Relaxed structures from a DFT study of one Ne atom in amorphous Sc2O3

They can include metastable forms, forms that only their symmetry keeps from distorting, and reference structures, such as a clean host or a free molecule. Many lattices were held, and may come from another functional. Learned potentials proposed many of the starting structures, and made any amorphous part.

A cell of the film with one added Ne (1 Ne, 63 O and 42 Sc atoms), relaxed in r2SCAN+rVV10:
106
Lattice="10.5868 -0.1743 -0.2127 -0.1764 10.6296 -0.2888 -0.2137 -0.2907 10.9899" pbc="T T T"
O 2.175 1.665 -0.062
O 7.803 7.955 -0.143
Sc 1.334 5.777 0.025
O 10.031 1.93 0.081
Sc 6.8 5.944 0.222
Sc 5.439 10.43 0.206
O 7.68 3.999 0.626
O 2.437 4.15 0.578
Sc 3.952 7.605 0.635
O 10.384 4.587 0.861
Sc 2.584 -0.026 1.139
O 7.005 1.199 1.134
O 4.944 3.294 1.096
Ne 9.913 6.967 1.23
O 9.219 9.863 1.305
Sc 0.985 2.914 1.478
O 5.124 6.122 1.571
O 2.441 6.453 1.611
O 5.726 8.936 1.653
Sc 7.71 8.553 1.801
O 4.393 0.676 1.993
Sc 8.86 1.291 2.051
O 7.714 6.39 2.119
Sc 8.726 4.42 2.249
Sc 3.672 4.693 2.217
O 2.924 8.946 2.195
O 1.479 0.961 2.6
Sc 5.743 2.143 2.672
O 10.007 2.82 2.676
O 7.457 3.043 3.206
O 1.946 3.733 3.175
O 0.286 8.287 3.232
Sc 4.368 9.919 3.242
Sc 0.094 10.202 3.279
Sc 5.888 6.848 3.36
Sc 2.122 7.358 3.4
O 4.521 3.294 3.7
O 7.665 8.289 3.84
O 9.205 0.419 3.87
Sc 9.526 6.957 3.946
O 3.951 6.025 3.959
Sc 2.643 2.054 4.071
O 9.102 4.977 4.14
O 6.01 0.622 4.397
O 0.875 6.046 4.44
O 5.122 8.485 4.437
Sc 0.329 3.982 4.531
O 3.402 0.289 4.931
O 6.433 5.665 4.934
Sc 7.631 3.834 5.055
Sc 6.816 9.685 5.165
O 1.061 2.089 5.266
Sc 4.552 4.606 5.345
O 2.479 8.056 5.371
O 0.299 9.999 5.453
Sc 9.945 0.919 5.692
O 9.127 2.724 5.684
O 3.44 3.006 5.849
O 9.276 7.404 5.775
Sc 4.914 1.52 6.007
Sc 4.369 7.647 6.192
Sc 2.154 9.92 6.246
O 6.053 3.314 6.341
Sc 1.536 6.352 6.32
Sc 7.489 6.706 6.398
O 0.872 4.401 6.589
O 8.567 -0.293 6.698
O 6.303 8.328 6.708
O 3.484 5.846 6.778
O 8.419 4.911 7.041
Sc 9.845 8.883 7.043
O 5.965 0.355 7.229
Sc 2.122 2.681 7.256
Sc 9.933 3.486 7.347
O 3.306 0.946 7.513
O 5.912 6.01 7.742
O 3.489 8.751 7.657
O 0.596 7.31 7.777
O 0.216 1.874 7.973
O 1.005 9.88 8.054
Sc 6.786 4.191 8.181
O 8.424 7.681 8.194
Sc 7.648 0.33 8.441
Sc 4.557 -0.21 8.633
Sc 9.577 6.112 8.638
O 2.901 3.732 8.759
Sc 4.053 5.489 8.825
O 7.673 2.358 9.042
Sc 6.528 7.754 8.978
O 9.112 10.07 8.973
Sc 1.716 8.319 9.277
O 6.185 9.737 9.319
O -0.103 4.498 9.361
O 7.947 5.208 9.624
Sc 0.425 0.702 9.739
O 5.37 4.047 9.684
O 2.624 6.52 9.937
O 4.767 1.127 10.14
O 5.182 6.791 10.137
O 0.01 7.196 10.293
Sc 3.391 2.716 10.427
Sc 9.081 3.465 10.356
Sc 9.387 8.688 10.44
O 3.457 9.205 10.502
Sc 6.205 2.447 10.737
O 0.714 9.607 10.661

A cell of the film with one added Ne (1 Ne, 63 O and 42 Sc atoms), relaxed in r2SCAN+rVV10:
106
Lattice="10.5868 -0.1743 -0.2127 -0.1764 10.6296 -0.2888 -0.2137 -0.2907 10.9899" pbc="T T T"
Sc 9.719 8.9 -0.337
O 10.181 1.978 -0.091
O 7.774 8.188 0.021
Sc 1.351 5.812 0.148
Sc 5.664 10.485 0.198
Sc 7.029 6.133 0.408
O 2.493 4.148 0.648
O 7.681 4.062 0.636
Sc 4.127 7.526 0.581
O 10.413 4.585 0.942
Sc 2.741 0.041 1.071
O 4.972 3.182 1.151
Sc 8.901 1.188 1.373
Sc 1.018 2.906 1.526
O 9.505 9.955 1.469
O 5.283 5.97 1.612
O 2.606 6.523 1.626
O 5.521 8.638 1.821
O 4.505 0.59 2.005
Sc 7.62 8.963 1.976
O 7.167 0.289 2.063
Sc 3.775 4.651 2.239
Sc 8.751 4.305 2.298
O 7.914 6.489 2.252
O 1.631 1.085 2.533
O 2.534 9.22 2.513
O 9.87 2.569 2.56
Sc 5.804 2.006 2.864
O 0.189 8.039 2.979
Sc 0.621 9.957 3.072
O 1.888 3.765 3.23
O 7.329 3.169 3.261
Sc 5.884 6.931 3.346
Sc 4.326 9.901 3.31
Sc 2.088 7.244 3.451
O 4.495 3.24 3.732
Sc 9.394 6.949 3.826
O 7.632 8.49 3.925
O 3.983 6.034 3.966
Ne 8.745 0.552 4.09
Sc 2.665 2.114 4.106
O 9.155 4.917 4.149
O 0.894 6.005 4.513
O 5.945 0.648 4.577
Sc 0.315 3.964 4.635
O 5.059 8.513 4.56
O 6.485 5.709 4.918
O 3.397 0.352 4.989
Sc 7.666 3.845 5.095
O 0.36 10.093 5.098
O 1.102 2.132 5.344
Sc 4.586 4.631 5.359
O 2.409 8.047 5.417
Sc 6.723 9.742 5.42
O 9.163 2.613 5.669
O 9.289 7.413 5.74
O 3.451 3.081 5.921
Sc 10.165 0.897 5.974
Sc 4.886 1.576 6.138
Sc 2.145 9.95 6.194
O 6.06 3.356 6.33
Sc 4.323 7.625 6.252
Sc 1.434 6.343 6.394
Sc 7.5 6.719 6.388
O 0.76 4.408 6.667
O 8.639 -0.297 6.784
O 3.407 5.838 6.796
O 6.255 8.317 6.8
O 8.413 4.935 7.013
Sc 9.745 8.781 7.154
Sc 2.083 2.787 7.283
O 6.033 0.451 7.377
Sc 9.747 3.411 7.455
O 3.299 0.982 7.565
O 5.844 6.007 7.701
O 3.421 8.779 7.703
O 0.562 7.312 7.946
O 0.922 9.906 7.891
O 0.257 1.853 7.973
Sc 6.788 4.224 8.153
O 8.4 7.611 8.194
Sc 4.576 -0.192 8.682
O 8.065 2.598 8.7
Sc 9.591 6.093 8.743
Sc 7.688 0.409 8.763
O 2.776 3.791 8.834
Sc 4.019 5.44 8.808
Sc 6.543 7.692 8.998
O 9.148 9.967 9.111
Sc 1.894 8.357 9.207
O 6.09 9.6 9.276
O -0.106 4.501 9.392
O 5.27 3.845 9.462
Sc 0.472 0.637 9.707
O 7.886 5.306 9.66
O 2.622 6.541 9.922
O 4.726 1.075 10.228
O 5.263 6.638 10.175
Sc 3.368 2.705 10.412
Sc 9.093 3.512 10.37
O -0.171 7.043 10.595
O 3.574 9.132 10.588
O 0.857 9.535 10.59
Sc 6.12 2.582 10.744
O 7.324 0.975 10.788
O 1.99 1.351 10.871

A cell of the film with one added Ne (1 Ne, 63 O and 42 Sc atoms), relaxed in r2SCAN+rVV10:
106
Lattice="10.5868 -0.1743 -0.2127 -0.1764 10.6296 -0.2888 -0.2137 -0.2907 10.9899" pbc="T T T"
O 2.187 1.702 -0.091
O 7.803 8 -0.013
O 10.069 1.98 0.054
Sc 1.318 5.868 0.087
Sc 6.95 6.015 0.294
Sc 5.486 10.34 0.282
Sc 4.104 7.524 0.547
O 7.678 4.02 0.628
O 2.487 4.217 0.566
O 10.391 4.657 0.873
Sc 2.571 0.043 1.098
O 7.042 1.219 1.093
O 4.946 3.258 1.089
O 9.36 9.949 1.071
Sc 1.034 2.98 1.457
O 5.262 6.035 1.585
O 2.553 6.581 1.599
O 5.374 8.751 1.74
Sc 9.037 1.234 1.848
Sc 8.33 8.391 1.946
O 4.41 0.621 2.009
Sc 3.75 4.697 2.183
O 7.94 6.352 2.174
Sc 8.721 4.366 2.282
O 1.514 1.116 2.521
O 2.374 9.233 2.586
Ne 7.16 10.27 2.597
Sc 5.751 2.137 2.671
O 10.04 2.833 2.652
O 10.253 8.032 2.664
O 7.412 3.061 3.239
O 1.973 3.834 3.166
Sc 0.376 10.066 3.178
Sc 5.89 6.99 3.319
Sc 4.22 9.931 3.294
Sc 2.199 7.295 3.448
O 9.501 0.371 3.68
O 4.517 3.324 3.675
O 3.923 6.095 3.928
O 7.59 8.212 3.938
Sc 9.466 6.818 4.025
Sc 2.639 2.115 4.054
O 9.129 4.852 4.219
O 0.841 6.149 4.42
O 5.883 0.651 4.475
Sc 0.382 4.016 4.478
O 5.031 8.537 4.521
O 6.415 5.691 4.901
O 3.325 0.377 4.982
Sc 7.594 3.781 5.093
O 1.027 2.16 5.244
Sc 4.542 4.635 5.316
Sc 6.697 9.68 5.259
O 0.356 9.915 5.348
O 2.457 8.041 5.43
Sc 9.954 0.855 5.521
O 8.893 2.51 5.845
O 3.404 3.06 5.828
O 9.299 7.311 5.873
Sc 4.863 1.561 6.053
Sc 4.345 7.632 6.258
Sc 2.162 9.943 6.253
O 8.4 10.282 6.332
O 5.982 3.353 6.356
Sc 1.478 6.368 6.365
Sc 7.442 6.681 6.379
O 0.778 4.428 6.559
O 3.432 5.837 6.767
O 6.284 8.321 6.778
O 8.378 4.893 7.035
Sc 9.846 8.887 7.028
O 5.981 0.356 7.232
Sc 2.087 2.713 7.241
Sc 9.864 3.417 7.331
O 3.331 0.987 7.552
O 5.873 6.01 7.715
O 3.487 8.767 7.72
O 0.618 7.324 7.867
O 0.268 1.878 7.962
O 1.016 9.899 7.99
Sc 6.756 4.181 8.186
O 8.46 7.73 8.294
Sc 7.694 0.355 8.394
Sc 9.59 6.095 8.628
Sc 4.606 -0.185 8.662
O 2.832 3.755 8.744
Sc 4.023 5.442 8.796
O 9.152 10.127 8.89
O 7.703 2.373 9.034
Sc 6.553 7.743 8.991
Sc 1.838 8.368 9.238
O -0.133 4.485 9.332
O 6.219 9.727 9.332
O 5.294 3.923 9.596
O 7.912 5.243 9.612
Sc 0.46 0.724 9.685
O 2.628 6.524 9.89
O 5.246 6.702 10.127
O 4.757 1.075 10.197
Sc 9.391 8.667 10.314
Sc 3.415 2.738 10.39
Sc 9.086 3.515 10.362
O -0.117 7.111 10.437
O 3.479 9.156 10.573
O 0.771 9.59 10.564
Sc 6.214 2.422 10.738

A cell of the film with one added Ne (1 Ne, 63 O and 42 Sc atoms), relaxed in r2SCAN+rVV10:
106
Lattice="10.5868 -0.1743 -0.2127 -0.1764 10.6296 -0.2888 -0.2137 -0.2907 10.9899" pbc="T T T"
O 7.793 7.979 -0.162
O 2.162 1.659 -0.051
O 10.044 1.943 0.079
Sc 1.311 5.82 0.101
Sc 6.82 5.945 0.192
Sc 5.462 10.428 0.189
O 7.702 3.994 0.632
O 2.432 4.155 0.614
Sc 3.987 7.61 0.642
O 10.381 4.622 0.881
Sc 2.595 -0.036 1.13
O 7.007 1.201 1.12
O 4.94 3.285 1.116
O 9.209 9.896 1.281
Sc 0.998 2.906 1.49
O 5.192 6.12 1.58
O 2.514 6.444 1.64
O 5.727 8.921 1.652
Sc 7.741 8.55 1.786
O 4.403 0.662 1.976
Sc 8.85 1.332 2.075
O 7.876 6.423 2.087
Sc 8.775 4.449 2.222
Sc 3.702 4.692 2.239
O 2.9 8.958 2.198
O 1.482 0.941 2.603
Sc 5.759 2.122 2.672
O 10.045 2.826 2.683
O 0.182 8.181 2.982
O 7.502 2.999 3.169
O 1.972 3.731 3.192
Sc 4.386 9.901 3.214
Sc 0.075 10.138 3.199
Sc 5.91 6.864 3.368
Sc 2.078 7.357 3.377
O 4.544 3.271 3.715
O 9.238 0.413 3.848
O 7.661 8.288 3.833
Sc 9.488 6.938 3.87
O 3.999 6.025 3.974
Sc 2.651 2.046 4.077
O 9.137 4.963 4.128
O 6.044 0.606 4.353
O 0.885 6.059 4.445
O 5.126 8.488 4.444
Sc 0.353 3.987 4.54
O 3.447 0.293 4.91
O 6.492 5.668 4.903
Sc 7.678 3.812 5.013
Sc 6.816 9.671 5.179
O 1.104 2.094 5.301
O 0.326 9.962 5.338
Sc 4.599 4.597 5.352
O 2.477 8.051 5.356
Sc 9.983 0.895 5.66
O 9.181 2.716 5.668
O 9.313 7.394 5.738
Sc 4.956 1.502 5.928
O 3.488 2.995 5.877
O 6.126 3.322 6.233
Sc 4.367 7.629 6.181
Sc 2.151 9.927 6.199
Sc 1.522 6.362 6.332
Sc 7.536 6.689 6.384
O 0.897 4.407 6.597
O 8.599 -0.307 6.684
O 6.313 8.295 6.707
O 3.476 5.848 6.787
Sc 9.844 8.843 7.042
O 8.445 4.905 7.051
O 5.98 0.305 7.166
Sc 2.14 2.679 7.262
Sc 9.954 3.486 7.347
O 3.272 0.896 7.495
O 5.911 5.987 7.723
O 3.479 8.733 7.673
O 0.603 7.294 7.856
O 0.232 1.874 7.981
O 0.993 9.88 7.995
Ne 5.031 2.486 8.136
Sc 6.817 4.222 8.183
O 8.444 7.66 8.176
Sc 7.671 0.325 8.425
Sc 4.563 -0.214 8.612
Sc 9.595 6.104 8.706
O 2.923 3.73 8.792
Sc 4.047 5.506 8.857
Sc 6.539 7.764 8.95
O 7.664 2.356 9.04
O 9.114 10.062 8.975
Sc 1.822 8.366 9.222
O 6.191 9.747 9.283
O -0.089 4.485 9.375
O 7.954 5.199 9.615
Sc 0.423 0.69 9.722
O 5.429 4.167 9.791
O 2.608 6.547 9.963
O 5.184 6.834 10.125
O 4.761 1.113 10.159
Sc 9.095 3.452 10.356
Sc 3.366 2.712 10.478
O -0.122 7.113 10.491
Sc 9.407 8.672 10.469
O 3.479 9.208 10.491
O 0.755 9.572 10.605
Sc 6.203 2.465 10.761

A cell of the film with one added Ne (1 Ne, 63 O and 42 Sc atoms), relaxed in r2SCAN+rVV10:
106
Lattice="10.5868 -0.1743 -0.2127 -0.1764 10.6296 -0.2888 -0.2137 -0.2907 10.9899" pbc="T T T"
Sc 9.625 9.016 -0.424
O 2.188 1.646 -0.051
O 10.113 2.005 -0.059
O 7.789 7.992 -0.129
Sc 1.286 5.826 0.119
Sc 6.827 5.968 0.246
Sc 5.439 10.437 0.224
O 2.405 4.154 0.594
O 7.661 4.004 0.65
Sc 3.962 7.605 0.657
O 10.346 4.628 0.9
O 4.916 3.302 1.11
Sc 2.573 -0.038 1.152
O 6.966 1.218 1.159
O 9.155 9.943 1.376
Sc 0.971 2.888 1.464
O 5.17 6.12 1.607
O 2.486 6.439 1.656
O 5.709 8.93 1.672
Sc 7.708 8.554 1.82
O 4.36 0.679 2
O 7.854 6.43 2.1
Sc 8.753 4.437 2.229
Sc 3.664 4.694 2.237
O 2.893 8.942 2.195
Sc 8.708 1.345 2.313
O 1.451 0.929 2.615
Sc 5.694 2.148 2.674
O 10.004 2.796 2.664
O 0.169 8.23 3.015
O 1.938 3.719 3.179
Sc 4.354 9.906 3.245
O 7.476 2.96 3.258
Sc 0.033 10.177 3.27
Sc 5.87 6.857 3.395
Sc 2.062 7.371 3.389
O 4.518 3.321 3.712
Sc 9.484 6.947 3.885
O 7.64 8.276 3.871
O 9.161 0.403 4.003
O 3.964 6.049 3.994
Sc 2.635 2.044 4.059
O 9.098 4.981 4.117
O 5.95 0.578 4.344
O 0.853 6.075 4.449
O 5.104 8.487 4.462
Sc 0.33 3.985 4.56
O 3.4 0.29 4.943
O 6.469 5.655 4.924
Sc 7.681 3.868 5.082
Sc 6.803 9.657 5.187
O 1.111 2.062 5.302
Sc 4.554 4.616 5.374
O 2.446 8.074 5.373
O 0.305 9.984 5.392
O 9.361 2.863 5.59
Sc 10.017 0.931 5.78
Ne 7.509 1.553 5.8
O 9.323 7.372 5.761
O 3.449 3.005 5.85
Sc 4.874 1.505 6.017
Sc 4.344 7.643 6.206
Sc 2.142 9.946 6.222
Sc 1.48 6.404 6.344
O 6.022 3.362 6.354
Sc 7.517 6.706 6.409
O 8.428 10.274 6.475
O 0.941 4.439 6.598
O 6.285 8.312 6.712
O 3.437 5.874 6.8
O 8.392 4.883 7.043
Sc 9.836 8.832 7.076
O 5.947 0.327 7.242
Sc 2.137 2.697 7.258
Sc 9.983 3.573 7.351
O 3.311 0.957 7.515
O 5.875 6.013 7.74
O 3.451 8.754 7.687
O 0.574 7.304 7.911
O 0.198 1.909 7.964
O 0.992 9.909 8.009
Sc 6.739 4.19 8.186
O 8.394 7.657 8.165
Sc 7.655 0.288 8.494
Sc 4.556 -0.198 8.65
O 2.878 3.742 8.774
Sc 4.012 5.497 8.846
Sc 9.54 6.147 8.794
Sc 6.516 7.741 8.987
O 9.112 10.046 9.038
O 7.635 2.345 9.057
Sc 1.821 8.388 9.233
O 6.169 9.725 9.332
O -0.115 4.539 9.393
O 7.888 5.211 9.63
Sc 0.42 0.719 9.735
O 5.33 4.037 9.688
O 2.584 6.559 9.978
O 4.759 1.13 10.15
O 5.171 6.781 10.157
Sc 3.373 2.73 10.445
Sc 9.068 3.464 10.354
O 3.473 9.212 10.507
O -0.172 7.131 10.566
O 0.747 9.579 10.623
Sc 6.188 2.455 10.743

A cell of the film with one added Ne (1 Ne, 63 O and 42 Sc atoms), relaxed in r2SCAN+rVV10:
106
Lattice="10.6758 -0.2415 -0.0293 -0.237 10.7032 0.0977 -0.0267 0.1003 10.9111" pbc="T T T"
Sc 9.003 8.554 0.123
Sc 8.224 1.502 0.206
Sc 3.298 2.117 0.16
Sc 6.295 4.02 0.233
O 9.492 10.411 0.422
Sc 5.535 10.081 0.505
Sc 9.02 5.503 0.599
O 2.556 3.857 0.844
O 1.468 1.093 0.916
O 2.182 7.027 0.984
Sc 6.165 7.099 0.952
O 8.133 3.634 1.073
Sc 3.521 5.582 1.331
Sc 2.561 10.211 1.445
O 0 4.873 1.457
O 7.276 8.793 1.492
O 6.503 0.95 1.551
O 9.776 7.231 1.58
O 3.678 1.62 2.142
O 7.484 6.005 2.134
O 8.971 1.29 2.197
O 5.461 3.881 2.151
O 4.299 9.402 2.155
Sc 0.033 0.449 2.34
Sc 9.559 3.163 2.439
Sc 0.89 6.615 2.522
O 4.896 6.62 2.499
Sc 2.377 3.106 2.789
O 2.283 5.161 2.939
Sc 7.437 10.451 3.017
Sc 5.406 2.021 3.059
Sc 8.578 7.571 3.119
O 1.521 10.251 3.167
O 0.569 2.414 3.265
O 9.178 9.518 3.332
Sc 6.119 5.304 3.564
Sc 4.301 8.173 3.735
O 2.27 7.443 3.974
O 10.183 6.759 4.118
O 6.883 1.052 4.251
O 9.062 3.655 4.29
O 3.437 3.553 4.447
O 6.348 9.04 4.386
O 4.384 1.125 4.85
O 7.614 6.358 4.802
Sc 2.837 5.462 4.874
Sc 2.313 10.677 4.945
O 6.104 3.704 4.99
O 4.823 6.327 5.199
Sc 0.242 2.94 5.261
O 0.788 4.918 5.338
Sc 9.333 5.331 5.425
Sc 7.768 2.404 5.531
Sc 0.873 7.726 5.492
O 3.801 9.263 5.479
O 9.489 1.405 5.681
Sc 5.511 10.544 5.693
O 1.587 1.532 5.796
O 0.88 9.611 5.88
Sc 4.387 2.811 6.031
Sc 7.341 8.135 5.984
O 2.319 6.697 6.524
Sc 6.334 5.174 6.628
O 8.605 9.476 6.598
Sc 10.508 -0.011 6.659
O 8.232 4.051 6.838
Sc 3.953 7.757 6.933
O 6.72 1.145 6.98
O 10.303 6.392 6.969
O 2.945 4.046 7.141
O 5.913 8.947 7.28
Sc 1.159 5.238 7.448
O 7.483 6.669 7.43
O 0.282 3.374 7.47
O 5.45 3.699 7.632
Sc 2.039 2.237 7.697
O 3.942 1.302 7.758
O 4.959 6.288 7.985
Ne -0.007 8.924 8.149
Sc 7.611 10.363 8.233
O 1.317 0.408 8.262
O 9.429 0.836 8.441
Sc 9.152 3.058 8.533
O 2.955 8.448 8.533
Sc 9.134 6.595 8.639
Sc 5.785 1.938 8.746
Sc 4.021 4.764 8.889
Sc 6.285 7.556 8.949
Sc 2.836 10.326 9.025
O 8.092 8.627 9.222
O 2.021 5.557 9.351
O 9.799 4.821 9.454
O 1.874 2.608 9.649
O 7.379 2.946 9.643
O 6.848 0.402 9.807
Sc 1.66 7.664 10.05
Sc 0.403 0.956 10.05
O 4.762 3.15 10.099
O 10.322 7.305 10.077
O 7.492 6.37 10.344
O 10.027 2.438 10.472
Sc 0.818 4.178 10.547
O 5.362 8.423 10.459
O 4.058 0.361 10.582
O 1.617 9.632 10.588
O 4.938 5.668 10.781

A cell of the film with one added Ne (1 Ne, 63 O and 42 Sc atoms), relaxed in r2SCAN+rVV10:
106
Lattice="10.6758 -0.2415 -0.0293 -0.237 10.7032 0.0977 -0.0267 0.1003 10.9111" pbc="T T T"
Sc 3.261 2.147 0.138
Sc 8.994 8.563 0.09
Sc 8.193 1.52 0.244
Sc 6.201 3.994 0.292
O 9.488 10.418 0.438
Sc 5.565 10.086 0.506
Sc 8.883 5.387 0.608
O 1.449 1.088 0.935
O 2.509 3.833 0.887
O 2.054 6.785 0.914
Sc 6.122 7.111 0.953
O 8.029 3.558 1.161
Sc 3.51 5.525 1.372
O 9.659 7.091 1.447
O -0.085 4.808 1.5
O 7.258 8.784 1.507
O 6.518 0.943 1.583
Sc 2.676 10.362 1.568
Ne 0.763 8.822 1.939
O 3.727 1.627 2.105
O 7.395 5.957 2.139
O 8.985 1.256 2.232
O 5.354 3.892 2.185
O 4.337 9.409 2.183
Sc 0.055 0.471 2.401
Sc 9.52 3.131 2.504
Sc 0.833 6.466 2.501
O 4.852 6.626 2.505
Sc 2.367 3.034 2.828
O 2.255 5.093 2.98
Sc 7.455 10.419 3.029
Sc 5.419 2.018 3.101
Sc 8.543 7.519 3.064
O 0.536 2.426 3.322
O 9.215 9.459 3.3
O 1.642 10.54 3.332
Sc 6.062 5.306 3.597
Sc 4.258 8.153 3.741
O 2.248 7.432 3.935
O 10.155 6.732 4.07
O 6.905 1.039 4.268
O 9.044 3.631 4.351
O 6.401 9.032 4.402
O 3.403 3.502 4.49
O 7.6 6.345 4.804
O 4.405 1.117 4.879
Sc 2.816 5.424 4.892
Sc 2.582 -0.007 5.021
O 6.096 3.683 5
O 4.8 6.301 5.187
Sc 0.206 2.925 5.322
O 0.759 4.914 5.356
Sc 9.318 5.332 5.44
Sc 0.86 7.715 5.475
O 3.833 9.243 5.484
Sc 7.763 2.381 5.578
O 9.475 1.365 5.74
Sc 5.539 10.517 5.692
O 1.534 1.516 5.902
Sc 7.387 8.131 5.995
O 0.897 9.562 5.999
Sc 4.389 2.797 6.073
O 2.317 6.695 6.506
Sc 6.352 5.166 6.654
O 8.67 9.427 6.685
Sc 10.535 -0.052 6.751
O 8.218 4.053 6.868
O 10.303 6.434 6.948
Sc 3.961 7.748 6.918
O 6.688 1.139 7.007
O 2.926 4.036 7.152
O 5.938 8.951 7.262
O 7.505 6.675 7.443
O 0.249 3.417 7.524
Sc 1.15 5.262 7.453
O 5.448 3.696 7.648
O 3.91 1.327 7.777
Sc 2.015 2.245 7.754
O 4.974 6.289 7.975
Sc 7.612 10.401 8.242
O 1.304 0.36 8.377
O 9.412 0.899 8.483
O 2.999 8.47 8.498
Sc 9.127 3.136 8.591
Sc 9.191 6.763 8.623
Sc 5.751 1.934 8.794
Sc 4.011 4.788 8.876
Sc 6.281 7.575 8.95
Sc 2.876 10.32 9.096
O 8.023 8.673 9.237
O 2.032 5.557 9.32
O 9.793 4.971 9.53
O 1.809 2.648 9.681
O 7.34 2.982 9.684
O 6.873 0.425 9.83
O 10.445 7.74 9.8
Sc 1.735 7.701 10.013
Sc 0.331 1.033 10.078
O 4.711 3.191 10.091
O 7.492 6.443 10.36
O 9.985 2.52 10.504
O 5.329 8.438 10.456
O 4.165 0.477 10.566
Sc 0.813 4.257 10.586
O 1.944 9.562 10.731
O 4.921 5.676 10.801

A cell of the film with one added Ne (1 Ne, 63 O and 42 Sc atoms), relaxed in r2SCAN+rVV10:
106
Lattice="10.6758 -0.2415 -0.0293 -0.237 10.7032 0.0977 -0.0267 0.1003 10.9111" pbc="T T T"
Sc 8.241 1.479 0.176
Sc 3.308 2.109 0.17
Sc 6.245 3.94 0.281
O 9.525 10.372 0.416
Sc 5.563 10.032 0.463
Sc 8.947 5.35 0.555
O 2.546 3.828 0.854
O 2.127 6.914 0.932
Sc 6.143 7.066 0.891
O 1.468 1.089 0.95
O 8.091 3.518 1.106
Sc 3.506 5.545 1.32
O 9.761 7.09 1.406
O 7.21 8.762 1.399
O 6.511 0.913 1.538
O -0.034 4.788 1.463
Sc 2.634 10.255 1.518
O 7.43 5.907 2.068
O 8.998 1.208 2.204
O 3.684 1.574 2.153
O 5.405 3.827 2.167
O 4.339 9.382 2.155
Sc 0.04 0.363 2.257
Sc 9.568 3.088 2.47
Sc 0.869 6.54 2.472
O 4.883 6.594 2.466
Sc 2.358 3.061 2.804
O 2.274 5.117 2.939
Sc 7.413 10.366 2.948
Sc 8.574 7.438 3.009
Sc 5.424 1.963 3.062
O 9.135 9.332 3.087
O 1.53 10.235 3.224
O 0.563 2.392 3.332
Sc 6.082 5.281 3.554
Sc 4.286 8.131 3.716
O 2.266 7.412 3.94
O 10.183 6.715 4.054
O 6.945 1.016 4.245
O 9.069 3.595 4.32
O 6.371 9.02 4.359
Ne 10.238 0.067 4.527
O 3.393 3.508 4.477
O 7.614 6.337 4.746
O 4.395 1.104 4.849
Sc 2.826 5.434 4.865
O 6.091 3.695 4.991
Sc 2.313 10.654 5.012
O 4.813 6.304 5.157
Sc 0.22 2.94 5.336
O 0.776 4.889 5.367
Sc 9.331 5.324 5.414
O 3.819 9.244 5.448
Sc 0.875 7.716 5.471
Sc 7.747 2.413 5.569
Sc 5.534 10.517 5.663
O 1.529 1.486 5.886
Sc 7.4 8.141 5.939
Sc 4.402 2.797 6.039
O 0.946 9.553 6.038
O 9.449 1.605 6.132
O 2.333 6.695 6.494
Sc 6.347 5.179 6.622
O 8.667 9.482 6.597
Sc 10.57 -0.036 6.837
O 8.225 4.107 6.844
O 10.315 6.422 6.919
Sc 3.964 7.757 6.903
O 6.683 1.14 6.974
O 2.963 4.035 7.147
O 5.943 8.952 7.221
O 7.507 6.697 7.382
Sc 1.184 5.276 7.463
O 0.342 3.436 7.599
O 5.47 3.695 7.632
Sc 2.068 2.245 7.738
O 3.94 1.302 7.762
O 4.979 6.288 7.952
Sc 7.61 10.381 8.204
O 1.338 0.357 8.342
Sc 9.168 3.042 8.489
O 2.999 8.463 8.501
O 9.448 0.78 8.575
Sc 9.175 6.685 8.594
Sc 5.783 1.926 8.752
Sc 4.053 4.769 8.877
Sc 6.3 7.578 8.903
Sc 2.889 10.32 9.065
O 8.035 8.669 9.188
O 2.064 5.552 9.34
O 9.812 4.917 9.501
O 7.394 2.936 9.632
O 1.885 2.575 9.681
O 10.431 7.682 9.737
O 6.852 0.394 9.786
Sc 1.715 7.705 9.998
Sc 0.407 0.966 10.073
O 4.754 3.136 10.089
O 7.549 6.442 10.308
O 5.298 8.386 10.404
O 10.032 2.462 10.465
Sc 0.831 4.183 10.535
O 4.126 0.404 10.579
O 1.795 9.606 10.682
O 4.962 5.621 10.775
Sc 8.988 8.623 10.962
